Calculated properties

Ag₄Zn₃In (space group Immm) was studied in r2SCAN, where its N_4d(EF) of Ag in states/(eV·Ag atom) equals 0.032, its N_3d(EF) of Zn in states/(eV·Zn atom) equals 0.005, its N_5s(EF) of In in states/(eV·In atom) equals 0.090 and its N_5p(EF) of In in states/(eV·In atom) equals 0.36.